Calculated properties

At the r2SCAN+rVV10 level, amorphous Al66Hf21Ti13 oxide (remark: a learned potential made the glass) shows a mass density ρm of 4.967 g/cm³, a Young's modulus E of 158 GPa, an avg. CN of cations of 5.17, an average bond length of 1.909 angstrom and an E_form of -3.36 eV/atom.
At the r2SCAN with HSE06's shift level, Si–Zn–Al–O glass (24.1 at.% Si, 6.6 at.% Zn, 5.8 at.% Al and 63.5 at.% O) (remark: a learned potential made the glass) shows a computed Tauc bandgap Eg of 5.31 eV and an index of refraction at 633 nm of 1.555.
According to r2SCAN+rVV10, Zr–Si–Hf–O glass (16.3 at.% Zr, 11.7 at.% Si, 5.3 at.% Hf and 66.7 at.% O) (remark: a learned potential made the glass) has a mass density ρm of 5.006 g/cm³, a Young's modulus E of 106 GPa, an avg. CN of cations of 5.57, an average bond length of 2.002 angstrom and an E_form of -3.39 eV/atom.
At the r2SCAN level, Ta–Si–O glass (27.1 at.% Ta, 1.7 at.% Si and 71.2 at.% O) (remark: a learned potential made the glass) shows a DC dielectric constant of 16.7.
At the r2SCAN level, amorphous Hf58Si27Al15 oxide (remark: a learned potential made the glass) shows a DC dielectric constant of 11.5.
According to r2SCAN with HSE06's shift, Hf–Sr–Al–O glass (26 at.% Hf, 8.8 at.% Sr, 1.8 at.% Al and 63.4 at.% O) (remark: a learned potential made the glass) has a computed Tauc bandgap Eg of 5.48 eV and an index of refraction at 633 nm of 1.969.
According to r2SCAN with HSE06's shift, GeTeSe glass (atomic ratio Ge:Te:Se = 27:63:10) (remark: a learned potential made the glass) has an index of refraction at 1550 nm of 4.038.
According to a learned potential, GeSbTeS glass (atomic ratio Ge:Sb:Te:S = 31:17:45.2:6.8) has a ρ_mass of 5.469 g/cm³, an atom density of 31.94 atoms/nm³ and an average coordination number Z of 3.06.
At the r2SCAN level, GeSbSe glass (atomic ratio Ge:Sb:Se = 6:6:88) (remark: a learned potential made the glass) shows a DC dielectric constant of 11.0.
According to r2SCAN with HSE06's shift, amorphous Hf74La26 oxynitride with 27% N (remark: a learned potential made the glass) has a computed Tauc bandgap Eg of 3.67 eV and an index of refraction at 633 nm of 2.282.
According to r2SCAN, Zn–Ga–Sn–W–O glass (16.3 at.% Zn, 11.7 at.% Ga, 5.4 at.% Sn, 5.4 at.% W and 61.1 at.% O) (remark: a learned potential made the glass) has a DC dielectric constant of 12.0.
At the r2SCAN with HSE06's shift level, InAsS glass (atomic ratio In:As:S = 15:27:58) (remark: a learned potential made the glass; this method failed a lab check: Tauc gap, between like materials) shows a computed Tauc bandgap Eg of 1.97 eV.